First-principles data

| crystal | symmetry | functional | result |
|---|---|---|---|
| SnSi3GeO9 | No. 5 | PBEsol | arithmetic mean of the Voigt and Reuss shear moduli 59.17 GPa; Hill-averaged Young's modulus 150.7 GPa; highest Gamma-point phonon wavenumber of the calculated cell 1069 cm-1; enthalpy of mixing ΔH_mix from the C2 end members SnGe4O9 and SnSi4O9 -17.77 meV atom⁻¹; νH 0.274; longitudinal sound speed in the polycrystalline material 6.666 km/s |
| Ir4Cu3 | R3 | SevenNet-0 (machine-learned potential) | arithmetic mean of the Voigt and Reuss shear moduli 47.15 GPa; Hill-averaged Young's modulus 132.1 GPa; elastic stiffness constant C11 310.2 GPa; elastic stiffness constant C12 196.6 GPa; elastic stiffness constant C13 171.6 GPa; elastic stiffness constant C33 294.9 GPa |
| Cd2MgSeTe2 | No. 44 | PET-OMAD-S (machine-learned potential) | arithmetic mean of the Voigt and Reuss shear moduli 13.17 GPa; Hill-averaged Young's modulus 35.74 GPa; νH 0.357; longitudinal sound speed in the polycrystalline material 3.402 km/s; transverse wave speed cT in a polycrystalline solid 1.606 km/s; Debye temperature from elastic constants 170.2 K |
| ordered ZrW0.5Mo1.5 | No. 166 | PET-OMat-S (machine-learned potential) | arithmetic mean of the Voigt and Reuss shear moduli 61.23 GPa; Hill-averaged Young's modulus 165.6 GPa; elastic stiffness constant C11 269.5 GPa; elastic stiffness constant C12 145.3 GPa; elastic stiffness constant C13 140.8 GPa; elastic stiffness constant C33 287.7 GPa |
| Ge2ZrTiO8 | No. 35 | PBEsol | arithmetic mean of the Voigt and Reuss shear moduli 111.1 GPa; Hill-averaged Young's modulus 284.9 GPa; νH 0.282; longitudinal sound speed in the polycrystalline material 8.207 km/s; transverse wave speed cT in a polycrystalline solid 4.518 km/s |
| MgHgZn2Te4 | No. 8 | PET-OMat-S (machine-learned potential) | arithmetic mean of the Voigt and Reuss shear moduli 16.21 GPa; Hill-averaged Young's modulus 42.50 GPa; νH 0.310; longitudinal sound speed in the polycrystalline material 3.268 km/s; transverse wave speed cT in a polycrystalline solid 1.713 km/s; Debye temperature from elastic constants 178.7 K |
| ZrPd2O6 | No. 162 | SevenNet-l3i5 (machine-learned potential) | arithmetic mean of the Voigt and Reuss shear moduli 74.77 GPa; Hill-averaged Young's modulus 198.0 GPa; elastic stiffness constant C11 309.4 GPa; elastic stiffness constant C12 169.9 GPa; elastic stiffness constant C13 142.7 GPa; elastic stiffness constant C33 209.6 GPa |
| Al4SbPBi2 | No. 82 | MACE-MPA-0 (machine-learned potential) | arithmetic mean of the Voigt and Reuss shear moduli 22.32 GPa; Hill-averaged Young's modulus 58.74 GPa; elastic stiffness constant C11 72.43 GPa; elastic stiffness constant C12 41.62 GPa; elastic stiffness constant C13 43.72 GPa; elastic stiffness constant C33 76.19 GPa |
| CsRbTeSe | No. 156 | PBEsol | arithmetic mean of the Voigt and Reuss shear moduli 6.86 GPa; Hill-averaged Young's modulus 17.56 GPa; elastic stiffness constant C11 25.98 GPa; elastic stiffness constant C12 14.52 GPa; elastic stiffness constant C13 6.51 GPa |
| In3Al2As4Sb | No. 160 | PET-MAD-S 1.6 (machine-learned potential) | arithmetic mean of the Voigt and Reuss shear moduli 27.78 GPa; Hill-averaged Young's modulus 71.86 GPa; elastic stiffness constant C11 97.23 GPa; elastic stiffness constant C12 39.73 GPa; elastic stiffness constant C13 33.32 GPa; elastic stiffness constant C33 115.1 GPa |
| CsRbThSnS4 | No. 10 | MACE-MPA-0 (machine-learned potential) | arithmetic mean of the Voigt and Reuss shear moduli 18.36 GPa; Hill-averaged Young's modulus 46.75 GPa; νH 0.273; longitudinal sound speed in the polycrystalline material 3.577 km/s; transverse wave speed cT in a polycrystalline solid 1.998 km/s; Debye temperature from elastic constants 209.8 K |
| Ta3VSn4 | No. 38 | PET-OMat-S (machine-learned potential) | arithmetic mean of the Voigt and Reuss shear moduli 32.22 GPa; Hill-averaged Young's modulus 86.59 GPa; highest Gamma-point phonon wavenumber of the calculated cell 198.2 cm-1; enthalpy of mixing ΔH_mix from the I4/mmm end members VSn and TaSn 19.63 meV atom⁻¹; νH 0.344; longitudinal sound speed in the polycrystalline material 3.682 km/s |